Calculated properties

PBEsol run on MgZn3Si4O12 in C2 finished: electron effective mass = 0.47 m_e
PET-OMat-S (machine-learned potential) run on CdZn3SeTeS2 in Pmm2 finished: shear modulus (Hill average) = 24.22 GPa, Young's modulus (Hill average) = 63.12 GPa, Poisson's ratio (Hill average) = 0.303, longitudinal speed of sound in a polycrystal = 4.195 km/s, transverse speed of sound in a polycrystal = 2.231 km/s, elastic Debye temperature = 254.8 K
PET-OMat-S (machine-learned potential) run on Mo3Pt2Cu3 in P-4m2 finished: lowest optical phonon at the zone centre (negative if imaginary) = 88.69 cm⁻¹
r2SCAN run on Sb2CrO2Se3 in I4/mmm finished: lattice constant a = 3.713 Å, lattice constant c = 20.80 Å, density = 6.534 g/cm³, mean distance to the nearest neighbour = 2.385 Å
r2SCAN run on CaMg2Se3 in P-3m1 finished: electron effective mass = 0.42 m_e
mBEEF run on Co4CuAgAl2 in Cmmm, +3% biaxial strain in the (001) plane finished: magnetic moment = 0.76 μB/atom
HSE06+BSE run on wolframite InTaO4 in P2/c finished: binding energy of the lowest direct exciton = 0.538 eV, energy of the lowest bright exciton = 5.040 eV, refractive index at 589 nm with excitons = 2.232
MACE-MPA-0 (machine-learned potential) run on Cu2Rh3Al5 in P4/mmm (remark: without LO-TO splitting) finished: highest zone-center phonon = 336 cm-1
PBEsol run on AuAlSe2 in P42/m finished: electron effective mass = 0.45 m_e
r2SCAN+D4 run on Mg2Hg4Se5S in Cm, +1.5% biaxial strain in the (100) plane finished: calculated band gap = 0.62 eV
Hartree-Fock run on InB4PSb4 in I-4 finished: calculated band gap = 6.11 eV
MACE-MPA-0+D3(BJ) (machine-learned potential) run on Be2Mg2STe3 in P-4m2 finished: lowest optical phonon at the zone centre (negative if imaginary) = 14.94 cm⁻¹
r2SCAN+D3(BJ)-ATM run on Rb2ZnSnTe4 in I-42m finished: static dielectric constant = 9.8
MACE-MPA-0 (machine-learned potential) run on Mo4GeSn3 in P-6m2 (remark: doubtful: it relaxed to a cell whose proportions differ from the given one's by over 8%) finished: volume = 18.0 Å³/atom
r2SCAN run on Cd2SnSe2S2 in Fmm2 finished: static dielectric constant = 9.2
rev-vdW-DF2 run on Zr2Fe2Ga in C2/m finished: calculated band gap = 0.00 eV
PBEsol run on Pt6AuBi in Fm-3m finished: formation energy = 0.01 eV/atom
rMS-RPBEl run on B11 TiAg in P4/nmm (remark: doubtful) finished: density of states within about 0.2 eV of the Fermi level = 0.461 states/eV per atom, mean Fermi velocity = 2.834 10⁵ m/s
rev-vdW-DF2 run on BaPtInSn2 in Imm2, +0.8% biaxial strain in the (001) plane finished: density of states within about 0.2 eV of the Fermi level = 0.434 states/eV per atom, energy relative to the unstrained cell = 0.905 meV/atom, mean in-plane stress, positive in tension = 0.594 GPa
PBEsol run on Ta2GaC MAX phase in P63/mmc, -1.2% biaxial strain in the (0001) plane finished: lowest optical phonon at the zone centre (negative if imaginary) = 62.66 cm⁻¹
HSE06 run on Ti2Nb2VFe in C2/m finished: calculated band gap = 0.00 eV
r2SCAN run on SrBeSbH in P3m1, +3% uniaxial strain along [0001] finished: calculated smallest direct gap = 2.418 eV
HSE06 run on Nb2CSb in R-3m finished: calculated band gap = 0.00 eV
BEEF-vdW run on AgAl2AsSe2 in I-4m2 finished: lowest optical phonon at the zone centre (negative if imaginary) = 34.71 cm⁻¹